[LDA] ZrHfSiGeO8 (space group I-4m2) (remark: doubtful: it includes the strain energy of another functional's geometry): formation energy referenced to the I-4m2 phases of HfZrGe2O8 and HfZrSi2O8 = 8.687 meV/atom